DFT results

Crystal & Symmetry & Functional & E_f [eV atom⁻¹] \\
\hline
Al2CuNi2Rh & #38 & r2SCAN & -0.44 \\